Relaxed structures from a DFT study of Cu at the Σ5 (210)[001] symmetric tilt grain boundary in bcc W

They can include metastable forms and reference structures, such as a clean host or a free molecule. Learned potentials proposed many of the starting structures, and made any amorphous part.

A periodic cell (1 Cu and 145 W atoms), relaxed in r2SCAN with the first 21 atoms held:
146
Lattice="12.676 0 0 0 7.0861 0 0 0 26.4684" pbc="T T T"
W 3.169 1.642 0
W 10.769 1.749 0.143
W 0.669 1.755 0.319
W 5.544 4.136 1.034
W 2.366 4.169 1.057
W 8.754 4.179 1.052
W 11.907 4.211 1.064
W 7.132 6.47 1.429
W 4.016 6.428 1.463
W 10.299 6.393 1.517
W 0.834 6.362 1.565
W 5.504 6.362 24.903
W 2.322 6.428 25.006
W 8.715 6.393 24.951
W 11.882 6.47 25.039
W 0.794 4.136 25.435
W 3.972 4.169 25.412
W 7.107 4.211 25.404
W 10.26 4.179 25.416
W 5.669 1.755 26.15
W 8.245 1.749 26.325
W 5.564 1.446 2.3
W 8.789 1.419 2.397
W 2.384 1.399 2.487
W 11.905 1.385 2.524
W 0.803 3.535 3.139
W 3.969 3.549 3.106
W 10.34 3.547 3.122
W 7.161 3.553 3.095
W 5.572 5.706 3.707
W 8.74 5.699 3.744
W 2.399 5.685 3.765
W 11.907 5.682 3.786
W 0.814 0.7 4.53
W 3.994 0.707 4.483
W 7.152 0.711 4.459
W 10.317 0.705 4.514
W 2.397 2.842 5.239
W 5.569 2.845 5.186
W 8.738 2.845 5.21
W 11.906 2.845 5.263
W 0.815 4.976 5.917
W 3.985 4.974 5.881
W 7.154 4.978 5.872
W 10.321 4.975 5.901
W 2.4 0.005 6.627
W 5.569 0.014 6.581
W 8.737 0.013 6.607
W 11.905 0.003 6.653
W 3.983 2.127 7.332
W 7.152 2.13 7.313
W 0.813 2.127 7.357
W 10.319 2.128 7.353
W 2.402 4.255 8.015
W 5.566 4.258 7.974
W 8.736 4.26 7.998
W 11.902 4.254 8.046
W 3.977 6.398 8.718
W 7.151 6.403 8.703
W 0.814 6.399 8.771
W 10.333 6.395 8.75
W 2.393 1.4 9.512
W 5.566 1.418 9.454
W 8.736 1.412 9.475
W 11.909 1.389 9.553
W 0.818 3.552 10.129
W 3.993 3.558 10.109
W 7.135 3.566 10.095
W 10.304 3.557 10.13
W 5.56 5.718 10.713
W 2.451 5.699 10.812
W 8.721 5.703 10.751
W 11.886 5.664 10.923
W 3.903 0.701 11.708
W 7.157 0.733 11.666
W 10.396 0.667 11.757
Cu 0.747 0.575 12.228
W 2.394 2.945 12.177
W 5.556 2.891 12.165
W 8.7 2.921 12.169
W 11.891 2.982 12.191
W 7.002 5.341 12.915
W 4.426 5.35 13.093
W 9.497 5.406 13.232
W 1.911 5.319 13.345
W 12.001 5.305 13.54
W 0.774 2.851 14.301
W 3.914 2.902 14.274
W 7.13 2.949 14.258
W 10.319 2.884 14.281
W 5.556 0.607 14.665
W 8.656 0.645 14.694
W 2.387 0.675 14.79
W 11.838 0.704 14.832
W 7.115 5.636 15.527
W 3.889 5.659 15.634
W 0.774 5.707 15.743
W 10.293 5.681 15.717
W 5.516 3.529 16.321
W 8.709 3.532 16.331
W 2.335 3.538 16.356
W 11.874 3.552 16.37
W 7.104 1.378 16.934
W 0.767 1.406 17.032
W 3.935 1.386 16.974
W 10.278 1.4 17.003
W 5.523 6.374 17.693
W 8.684 6.38 17.715
W 2.355 6.379 17.752
W 11.862 6.383 17.77
W 3.937 4.242 18.443
W 7.107 4.241 18.415
W 0.768 4.243 18.494
W 10.277 4.244 18.472
W 2.354 2.114 19.137
W 5.523 2.112 19.105
W 8.69 2.116 19.116
W 11.859 2.116 19.152
W 3.938 7.079 19.837
W 7.106 7.078 19.812
W 0.767 0 19.891
W 10.275 7.085 19.864
W 5.523 4.963 20.55
W 2.353 4.963 20.586
W 8.691 4.966 20.565
W 11.861 4.966 20.598
W 3.939 2.833 21.229
W 7.106 2.835 21.205
W 0.768 2.837 21.285
W 10.272 2.835 21.26
W 5.523 0.692 21.934
W 2.344 0.698 21.986
W 8.695 0.697 21.956
W 11.86 0.704 22.01
W 3.94 5.68 22.7
W 7.107 5.675 22.68
W 10.276 5.692 22.726
W 0.767 5.701 22.764
W 5.536 3.529 23.33
W 8.674 3.543 23.346
W 2.369 3.545 23.364
W 11.853 3.548 23.376
W 7.108 1.38 23.946
W 3.953 1.396 23.983
W 10.225 1.414 24.073
W 0.774 1.443 24.172

A slab (1 Cu and 145 W atoms), relaxed in r2SCAN with the first 21 atoms held:
146
Lattice="12.676 0 0 0 7.0861 0 0 0 38.6" pbc="T T F"
W 5.509 6.376 17.733
W 2.324 6.441 17.822
W 8.72 6.402 17.778
W 11.882 6.481 17.849
W 0.792 4.147 18.247
W 3.969 4.187 18.225
W 7.107 4.219 18.223
W 10.26 4.182 18.231
W 5.672 1.766 18.973
W 8.247 1.747 19.135
W 3.168 1.678 19.284
W 10.762 1.746 19.426
W 0.662 1.762 19.589
W 5.533 4.149 20.318
W 2.357 4.187 20.337
W 8.745 4.184 20.334
W 11.898 4.22 20.34
W 4.002 6.439 20.74
W 7.122 6.482 20.714
W 0.82 6.38 20.831
W 10.286 6.406 20.784
W 2.347 4.868 6.518
W 0.799 2.857 7.138
W 3.901 2.86 7.134
W 7.091 2.742 7.178
W 10.3 2.744 7.182
W 2.352 0.78 7.73
W 5.525 0.762 7.757
W 8.693 0.786 7.752
W 11.857 0.759 7.774
W 0.779 5.662 8.373
W 3.924 5.664 8.367
W 7.1 5.739 8.44
W 10.284 5.736 8.448
W 5.53 3.569 9.104
W 8.694 3.563 9.09
W 11.853 3.569 9.118
W 2.351 3.544 9.162
W 0.76 1.413 9.842
W 3.942 1.413 9.831
W 7.114 1.421 9.849
W 10.275 1.42 9.86
W 2.349 6.375 10.522
W 5.53 6.377 10.529
W 8.695 6.377 10.51
W 11.853 6.376 10.547
W 3.942 4.263 11.248
W 7.114 4.254 11.243
W 0.76 4.262 11.264
W 10.274 4.255 11.26
W 5.519 2.136 11.948
W 2.349 2.129 11.969
W 8.697 2.131 11.955
W 11.864 2.138 11.966
W 7.11 0.004 12.648
W 0.764 0.012 12.684
W 3.93 0.008 12.656
W 10.287 0.008 12.672
W 2.349 4.984 13.387
W 5.521 4.982 13.374
W 8.696 4.986 13.376
W 11.864 4.981 13.402
W 3.935 2.854 14.047
W 7.107 2.855 14.032
W 0.769 2.856 14.086
W 10.28 2.854 14.07
W 2.342 0.71 14.797
W 5.52 0.708 14.756
W 8.702 0.71 14.778
W 11.865 0.717 14.815
W 3.936 5.697 15.517
W 7.11 5.692 15.503
W 10.281 5.706 15.537
W 0.767 5.716 15.569
W 5.536 3.546 16.151
W 2.369 3.56 16.172
W 8.676 3.56 16.162
W 11.855 3.559 16.186
W 3.955 1.41 16.802
W 7.11 1.397 16.76
W 10.23 1.43 16.883
W 0.781 1.456 16.977
W 5.547 1.456 21.584
W 8.775 1.431 21.68
W 2.373 1.413 21.764
W 11.896 1.402 21.803
W 0.793 3.549 22.413
W 3.958 3.562 22.39
W 7.148 3.559 22.376
W 10.329 3.561 22.402
W 2.392 5.7 23.046
W 5.561 5.717 22.995
W 8.723 5.708 23.026
W 11.895 5.696 23.059
W 7.14 0.719 23.747
W 0.807 0.714 23.806
W 3.987 0.715 23.764
W 10.301 0.713 23.786
W 2.392 2.858 24.518
W 5.56 2.859 24.477
W 8.725 2.859 24.495
W 11.895 2.861 24.534
W 0.807 4.985 25.187
W 3.979 4.985 25.172
W 7.14 4.982 25.158
W 10.307 4.987 25.182
W 2.398 0.016 25.907
W 5.564 0.02 25.877
W 8.717 0.019 25.892
W 11.893 0.015 25.917
W 0.807 2.143 26.627
W 3.981 2.136 26.603
W 7.141 2.139 26.597
W 10.305 2.136 26.61
W 2.39 4.271 27.313
W 5.558 4.269 27.3
W 8.725 4.27 27.307
W 11.898 4.271 27.32
W 0.806 6.38 28.026
W 3.979 6.383 28.017
W 7.14 6.38 28.002
W 10.307 6.384 28.025
W 2.386 1.423 28.747
W 5.558 1.412 28.742
W 8.725 1.413 28.746
W 11.902 1.423 28.753
W 3.974 3.548 29.41
W 7.142 3.547 29.408
W 10.312 3.547 29.415
W 0.806 3.57 29.447
W 2.404 5.715 30.154
W 5.56 5.682 30.189
W 8.725 5.683 30.192
W 11.882 5.716 30.157
W 0.804 0.761 30.84
W 3.974 0.772 30.839
W 7.144 0.754 30.826
W 10.311 0.772 30.847
W 2.411 2.862 31.467
W 5.565 2.888 31.494
W 8.72 2.89 31.498
W 11.877 2.862 31.469
Cu 0.806 4.933 32.042
W 7.14 4.846 32.098
W 3.957 4.898 32.069
W 10.33 4.899 32.071

A slab (146 W atoms), relaxed in r2SCAN with the first 21 atoms held:
146
Lattice="12.676 0 0 0 7.0861 0 0 0 38.6" pbc="T T F"
W 5.509 6.376 17.733
W 2.324 6.441 17.822
W 8.72 6.402 17.778
W 11.882 6.481 17.849
W 0.792 4.147 18.247
W 3.969 4.187 18.225
W 7.107 4.219 18.223
W 10.26 4.182 18.231
W 5.672 1.766 18.973
W 8.247 1.747 19.135
W 3.168 1.678 19.284
W 10.762 1.746 19.426
W 0.662 1.762 19.589
W 5.533 4.149 20.318
W 2.357 4.187 20.337
W 8.745 4.184 20.334
W 11.898 4.22 20.34
W 4.002 6.439 20.74
W 7.122 6.482 20.714
W 0.82 6.38 20.831
W 10.286 6.406 20.784
W 2.347 4.874 6.518
W 0.799 2.863 7.139
W 3.9 2.865 7.135
W 7.09 2.747 7.178
W 10.3 2.748 7.182
W 2.352 0.785 7.73
W 5.524 0.767 7.757
W 8.693 0.791 7.752
W 11.857 0.764 7.774
W 0.778 5.667 8.373
W 3.923 5.669 8.367
W 7.099 5.744 8.44
W 10.284 5.741 8.449
W 5.529 3.574 9.104
W 8.693 3.567 9.09
W 11.853 3.574 9.118
W 2.351 3.549 9.162
W 0.76 1.418 9.841
W 3.941 1.418 9.831
W 7.114 1.425 9.849
W 10.275 1.425 9.86
W 2.349 6.38 10.521
W 5.53 6.382 10.529
W 8.695 6.382 10.509
W 11.853 6.381 10.547
W 3.942 4.267 11.248
W 7.114 4.259 11.243
W 0.76 4.267 11.264
W 10.274 4.259 11.26
W 5.519 2.14 11.948
W 2.349 2.133 11.969
W 8.696 2.135 11.955
W 11.864 2.142 11.966
W 7.109 0.008 12.648
W 0.764 0.016 12.684
W 3.929 0.011 12.656
W 10.287 0.012 12.672
W 2.349 4.987 13.387
W 5.521 4.985 13.374
W 8.696 4.989 13.376
W 11.864 4.985 13.402
W 3.935 2.858 14.047
W 7.107 2.858 14.032
W 0.768 2.86 14.086
W 10.279 2.857 14.07
W 2.341 0.713 14.797
W 5.52 0.71 14.756
W 8.702 0.713 14.778
W 11.864 0.72 14.815
W 3.936 5.699 15.517
W 7.11 5.694 15.503
W 10.28 5.708 15.537
W 0.767 5.718 15.569
W 5.536 3.547 16.151
W 2.369 3.562 16.172
W 8.676 3.561 16.162
W 11.854 3.561 16.186
W 3.955 1.411 16.801
W 7.109 1.399 16.759
W 10.23 1.431 16.882
W 0.781 1.457 16.976
W 5.548 1.457 21.583
W 8.775 1.432 21.679
W 2.374 1.412 21.763
W 11.895 1.4 21.802
W 0.793 3.548 22.413
W 3.959 3.56 22.388
W 7.148 3.561 22.378
W 10.328 3.56 22.401
W 2.392 5.699 23.046
W 5.561 5.718 22.992
W 8.723 5.709 23.024
W 11.894 5.695 23.059
W 7.14 0.72 23.746
W 0.807 0.711 23.804
W 3.986 0.715 23.765
W 10.301 0.714 23.787
W 2.392 2.857 24.517
W 5.56 2.86 24.476
W 8.725 2.859 24.495
W 11.894 2.86 24.532
W 0.806 4.984 25.189
W 3.979 4.983 25.169
W 7.14 4.983 25.161
W 10.307 4.986 25.179
W 2.398 0.016 25.907
W 5.562 0.019 25.878
W 8.718 0.018 25.893
W 11.892 0.015 25.917
W 0.806 2.136 26.618
W 3.978 2.137 26.605
W 7.141 2.139 26.601
W 10.306 2.137 26.613
W 2.393 4.269 27.312
W 5.559 4.268 27.298
W 8.723 4.269 27.304
W 11.894 4.268 27.32
W 0.806 6.38 28.024
W 3.978 6.38 28.012
W 7.14 6.38 28.007
W 10.308 6.38 28.02
W 5.559 1.416 28.744
W 8.723 1.416 28.749
W 2.393 1.416 28.754
W 11.894 1.416 28.759
W 0.805 3.548 29.417
W 3.975 3.548 29.41
W 7.141 3.549 29.406
W 10.31 3.547 29.415
W 2.39 5.694 30.179
W 5.559 5.693 30.173
W 8.725 5.693 30.175
W 11.896 5.695 30.183
W 0.803 0.767 30.847
W 3.971 0.766 30.836
W 7.144 0.766 30.83
W 10.313 0.766 30.844
W 2.391 2.894 31.506
W 5.558 2.892 31.498
W 8.725 2.894 31.502
W 11.895 2.896 31.508
W 0.807 4.88 32.087
W 3.978 4.879 32.082
W 7.139 4.877 32.081
W 10.306 4.882 32.084

A slab (1 Cu and 145 W atoms), relaxed in r2SCAN with the first 21 atoms held:
146
Lattice="12.676 0 0 0 7.0861 0 0 0 38.6" pbc="T T F"
W 5.509 6.376 17.733
W 2.324 6.441 17.822
W 8.72 6.402 17.778
W 11.882 6.481 17.849
W 0.792 4.147 18.247
W 3.969 4.187 18.225
W 7.107 4.219 18.223
W 10.26 4.182 18.231
W 5.672 1.766 18.973
W 8.247 1.747 19.135
W 3.168 1.678 19.284
W 10.762 1.746 19.426
W 0.662 1.762 19.589
W 5.533 4.149 20.318
W 2.357 4.187 20.337
W 8.745 4.184 20.334
W 11.898 4.22 20.34
W 4.002 6.439 20.74
W 7.122 6.482 20.714
W 0.82 6.38 20.831
W 10.286 6.406 20.784
W 2.315 4.889 6.497
W 11.898 4.89 6.499
W 0.768 2.866 7.104
W 3.87 2.884 7.123
W 10.345 2.884 7.125
W 7.111 2.753 7.166
W 2.369 0.749 7.742
W 5.526 0.806 7.741
W 8.691 0.805 7.743
W 11.845 0.751 7.747
W 0.769 5.676 8.385
W 3.94 5.685 8.372
W 10.276 5.684 8.376
W 7.108 5.755 8.456
W 5.527 3.578 9.097
W 8.689 3.577 9.101
W 2.354 3.546 9.158
W 11.861 3.548 9.161
W 0.769 1.401 9.836
W 3.948 1.423 9.825
W 7.109 1.433 9.846
W 10.268 1.423 9.831
W 5.532 6.385 10.514
W 8.686 6.385 10.517
W 2.364 6.38 10.55
W 11.849 6.381 10.556
W 3.946 4.268 11.245
W 0.768 4.273 11.271
W 7.109 4.262 11.25
W 10.27 4.268 11.254
W 5.522 2.14 11.943
W 8.697 2.141 11.949
W 2.348 2.137 11.965
W 11.865 2.138 11.97
W 7.112 0.011 12.647
W 0.766 0.019 12.688
W 3.929 0.014 12.656
W 10.286 0.017 12.669
W 2.349 4.984 13.395
W 5.522 4.988 13.37
W 8.697 4.989 13.38
W 11.864 4.985 13.402
W 3.936 2.859 14.046
W 7.109 2.859 14.032
W 0.768 2.858 14.087
W 10.279 2.86 14.067
W 2.342 0.714 14.797
W 5.521 0.712 14.758
W 8.703 0.714 14.775
W 11.864 0.719 14.816
W 3.937 5.699 15.516
W 7.11 5.696 15.503
W 10.28 5.709 15.537
W 0.767 5.718 15.569
W 5.536 3.55 16.15
W 2.37 3.56 16.175
W 8.675 3.562 16.162
W 11.854 3.561 16.184
W 3.956 1.411 16.801
W 7.11 1.4 16.758
W 10.229 1.431 16.882
W 0.779 1.456 16.979
W 5.547 1.458 21.585
W 8.775 1.433 21.68
W 2.374 1.414 21.764
W 11.897 1.402 21.804
W 0.793 3.548 22.412
W 3.958 3.565 22.393
W 7.148 3.56 22.375
W 10.328 3.564 22.404
W 2.391 5.701 23.048
W 5.561 5.72 22.995
W 8.724 5.711 23.026
W 11.895 5.696 23.061
W 7.14 0.722 23.749
W 0.807 0.714 23.809
W 3.986 0.715 23.762
W 10.303 0.713 23.784
W 2.391 2.859 24.521
W 5.56 2.86 24.476
W 8.725 2.859 24.494
W 11.896 2.861 24.536
W 0.806 4.986 25.185
W 3.978 4.99 25.177
W 7.14 4.983 25.152
W 10.308 4.991 25.187
W 2.395 0.015 25.909
W 5.563 0.019 25.877
W 8.717 0.018 25.892
W 11.896 0.014 25.918
W 0.807 2.145 26.625
W 3.977 2.133 26.6
W 7.141 2.147 26.602
W 10.308 2.133 26.606
W 2.39 4.271 27.319
W 5.56 4.271 27.294
W 8.724 4.273 27.301
W 11.898 4.27 27.325
W 0.806 6.384 28.029
W 3.965 6.387 28.035
W 7.14 6.382 27.985
W 10.32 6.387 28.042
W 2.385 1.422 28.741
W 5.562 1.417 28.733
W 8.721 1.417 28.737
W 11.903 1.422 28.747
W 3.979 3.55 29.403
W 10.306 3.548 29.408
W 7.142 3.567 29.423
W 0.805 3.587 29.457
W 5.539 5.699 30.148
W 2.386 5.691 30.197
W 8.746 5.7 30.15
W 11.9 5.691 30.201
W 7.143 0.726 30.815
W 0.804 0.788 30.81
W 3.959 0.791 30.843
W 10.326 0.791 30.85
W 2.446 2.884 31.443
W 11.841 2.884 31.446
W 5.581 2.842 31.456
W 8.703 2.841 31.46
W 4.058 4.893 32.042
Cu 7.142 4.917 32.03
W 10.229 4.893 32.044

A slab (1 Cu and 145 W atoms), relaxed in r2SCAN with the first 21 atoms held:
146
Lattice="12.676 0 0 0 7.0861 0 0 0 38.6" pbc="T T F"
W 5.509 6.376 17.733
W 2.324 6.441 17.822
W 8.72 6.402 17.778
W 11.882 6.481 17.849
W 0.792 4.147 18.247
W 3.969 4.187 18.225
W 7.107 4.219 18.223
W 10.26 4.182 18.231
W 5.672 1.766 18.973
W 8.247 1.747 19.135
W 3.168 1.678 19.284
W 10.762 1.746 19.426
W 0.662 1.762 19.589
W 5.533 4.149 20.318
W 2.357 4.187 20.337
W 8.745 4.184 20.334
W 11.898 4.22 20.34
W 4.002 6.439 20.74
W 7.122 6.482 20.714
W 0.82 6.38 20.831
W 10.286 6.406 20.784
W 2.395 4.866 6.501
W 11.912 4.902 6.497
Cu 5.46 4.914 6.612
W 3.885 2.841 7.107
W 7.083 2.796 7.144
W 0.786 2.874 7.093
W 10.348 2.888 7.127
W 2.334 0.749 7.748
W 5.54 0.755 7.71
W 8.706 0.791 7.746
W 11.848 0.762 7.736
W 0.761 5.674 8.381
W 3.894 5.705 8.419
W 7.159 5.74 8.407
W 10.273 5.692 8.376
W 5.526 3.559 9.105
W 8.692 3.579 9.097
W 2.353 3.541 9.168
W 11.863 3.546 9.158
W 0.767 1.406 9.836
W 3.948 1.419 9.821
W 7.114 1.424 9.826
W 10.271 1.423 9.832
W 5.535 6.381 10.513
W 8.696 6.384 10.53
W 11.853 6.381 10.546
W 2.35 6.382 10.57
W 3.945 4.268 11.249
W 7.112 4.265 11.238
W 0.768 4.271 11.272
W 10.271 4.268 11.253
W 5.524 2.138 11.937
W 8.697 2.142 11.945
W 2.349 2.136 11.969
W 11.863 2.137 11.971
W 7.111 0.01 12.642
W 0.765 0.019 12.691
W 3.931 0.013 12.655
W 10.285 0.016 12.67
W 2.349 4.981 13.399
W 5.523 4.986 13.369
W 8.696 4.987 13.381
W 11.863 4.985 13.402
W 3.938 2.856 14.046
W 7.11 2.858 14.028
W 0.768 2.858 14.088
W 10.279 2.858 14.067
W 2.342 0.713 14.798
W 5.522 0.711 14.758
W 8.703 0.714 14.774
W 11.864 0.718 14.818
W 3.938 5.698 15.516
W 7.11 5.695 15.502
W 10.281 5.708 15.537
W 0.767 5.716 15.57
W 5.537 3.549 16.149
W 2.371 3.558 16.177
W 8.675 3.56 16.162
W 11.854 3.561 16.184
W 3.957 1.411 16.801
W 7.11 1.4 16.758
W 10.229 1.43 16.882
W 0.779 1.456 16.979
W 5.547 1.46 21.586
W 8.774 1.435 21.68
W 2.374 1.415 21.764
W 11.897 1.403 21.803
W 0.793 3.55 22.412
W 3.959 3.568 22.394
W 7.148 3.562 22.375
W 10.328 3.567 22.406
W 2.392 5.704 23.047
W 5.561 5.722 22.995
W 8.724 5.713 23.026
W 11.894 5.699 23.06
W 0.808 0.717 23.809
W 3.987 0.718 23.763
W 7.14 0.725 23.751
W 10.302 0.716 23.784
W 2.392 2.863 24.519
W 5.56 2.865 24.477
W 8.726 2.864 24.495
W 11.896 2.865 24.534
W 0.807 4.989 25.182
W 3.979 4.995 25.18
W 7.14 4.988 25.154
W 10.308 4.996 25.19
W 2.397 0.018 25.909
W 5.565 0.022 25.88
W 8.716 0.021 25.894
W 11.895 0.018 25.919
W 0.807 2.15 26.62
W 3.979 2.134 26.598
W 10.307 2.134 26.605
W 7.141 2.152 26.602
W 2.392 4.275 27.313
W 5.562 4.275 27.297
W 8.722 4.276 27.304
W 11.897 4.275 27.32
W 0.807 6.389 28.015
W 7.141 6.387 27.996
W 3.978 6.391 28.051
W 10.308 6.391 28.058
W 2.388 1.426 28.738
W 5.565 1.426 28.728
W 8.719 1.426 28.732
W 11.901 1.426 28.744
W 0.806 3.591 29.443
W 3.977 3.555 29.399
W 7.143 3.591 29.43
W 10.31 3.554 29.404
W 2.397 5.698 30.185
W 5.557 5.696 30.178
W 8.73 5.697 30.181
W 11.892 5.698 30.188
W 0.805 0.778 30.805
W 3.976 0.819 30.85
W 7.143 0.775 30.789
W 10.311 0.818 30.856
W 2.41 2.871 31.44
W 5.546 2.869 31.436
W 8.74 2.868 31.439
W 11.878 2.871 31.443
W 3.981 4.889 32.029
W 10.307 4.887 32.031

A slab (1 Cu and 146 W atoms), relaxed in r2SCAN with the first 21 atoms held:
147
Lattice="12.676 0 0 0 7.0861 0 0 0 38.6" pbc="T T F"
W 5.509 6.376 17.733
W 2.324 6.441 17.822
W 8.72 6.402 17.778
W 11.882 6.481 17.849
W 0.792 4.147 18.247
W 3.969 4.187 18.225
W 7.107 4.219 18.223
W 10.26 4.182 18.231
W 5.672 1.766 18.973
W 8.247 1.747 19.135
W 3.168 1.678 19.284
W 10.762 1.746 19.426
W 0.662 1.762 19.589
W 5.533 4.149 20.318
W 2.357 4.187 20.337
W 8.745 4.184 20.334
W 11.898 4.22 20.34
W 4.002 6.439 20.74
W 7.122 6.482 20.714
W 0.82 6.38 20.831
W 10.286 6.406 20.784
W 2.315 4.887 6.498
W 11.897 4.888 6.499
W 0.768 2.864 7.104
W 3.87 2.882 7.123
W 10.344 2.882 7.126
W 7.11 2.752 7.166
W 2.369 0.747 7.742
W 11.845 0.749 7.747
W 5.526 0.804 7.741
W 8.691 0.803 7.744
W 0.768 5.674 8.385
W 3.94 5.683 8.373
W 10.275 5.682 8.377
W 7.108 5.753 8.456
W 5.527 3.576 9.097
W 8.689 3.575 9.101
W 2.353 3.544 9.158
W 11.86 3.546 9.161
W 0.768 1.399 9.837
W 3.947 1.421 9.826
W 7.109 1.431 9.847
W 10.268 1.421 9.831
W 5.531 6.383 10.514
W 8.686 6.383 10.518
W 2.364 6.379 10.55
W 11.849 6.379 10.556
W 3.946 4.266 11.245
W 0.768 4.272 11.271
W 7.109 4.261 11.251
W 10.269 4.266 11.254
W 5.521 2.138 11.943
W 8.697 2.139 11.949
W 2.347 2.135 11.965
W 11.865 2.137 11.97
W 7.112 0.009 12.647
W 0.765 0.017 12.689
W 3.929 0.013 12.656
W 10.286 0.015 12.669
W 2.348 4.983 13.395
W 5.522 4.987 13.37
W 8.696 4.988 13.38
W 11.864 4.983 13.402
W 3.935 2.858 14.046
W 7.109 2.858 14.032
W 0.768 2.857 14.088
W 10.279 2.859 14.067
W 2.342 0.713 14.797
W 5.521 0.711 14.758
W 8.703 0.713 14.775
W 11.864 0.718 14.816
W 3.937 5.698 15.517
W 7.11 5.695 15.503
W 10.28 5.708 15.538
W 0.767 5.717 15.569
W 5.536 3.549 16.15
W 2.37 3.559 16.175
W 8.675 3.561 16.162
W 11.854 3.561 16.184
W 3.955 1.411 16.802
W 7.11 1.399 16.758
W 10.23 1.431 16.883
W 0.779 1.456 16.979
W 5.547 1.457 21.584
W 8.774 1.431 21.679
W 2.373 1.414 21.764
W 11.896 1.402 21.804
W 0.793 3.55 22.413
W 3.958 3.563 22.39
W 7.148 3.56 22.376
W 10.329 3.562 22.402
W 2.391 5.701 23.046
W 5.561 5.718 22.994
W 8.723 5.709 23.026
W 11.894 5.697 23.059
W 7.139 0.721 23.747
W 0.807 0.715 23.806
W 3.987 0.716 23.764
W 10.301 0.714 23.786
W 2.392 2.86 24.518
W 5.56 2.86 24.477
W 8.724 2.86 24.495
W 11.895 2.862 24.534
W 0.806 4.987 25.187
W 3.979 4.986 25.172
W 7.14 4.984 25.158
W 10.306 4.989 25.182
W 2.397 0.017 25.907
W 5.563 0.021 25.877
W 8.716 0.02 25.892
W 11.892 0.017 25.917
W 0.806 2.145 26.627
W 3.98 2.137 26.603
W 7.14 2.141 26.597
W 10.304 2.137 26.61
W 2.39 4.273 27.313
W 5.557 4.271 27.3
W 8.724 4.272 27.307
W 11.897 4.273 27.32
W 0.805 6.383 28.026
W 3.978 6.386 28.017
W 7.139 6.381 28.001
W 10.306 6.386 28.025
W 2.385 1.425 28.747
W 5.557 1.414 28.741
W 8.724 1.415 28.746
W 11.901 1.426 28.753
W 7.141 3.549 29.407
W 10.311 3.55 29.415
W 0.805 3.573 29.448
W 3.973 3.55 29.41
W 2.403 5.718 30.153
W 5.559 5.684 30.189
W 8.724 5.685 30.191
W 11.882 5.718 30.157
W 0.803 0.763 30.84
W 3.972 0.774 30.839
W 7.143 0.756 30.826
W 10.31 0.774 30.847
W 2.41 2.864 31.467
W 5.564 2.891 31.494
W 8.719 2.892 31.498
W 11.876 2.865 31.469
Cu 0.806 4.934 32.039
W 7.139 4.848 32.097
W 3.955 4.9 32.069
W 10.329 4.901 32.071
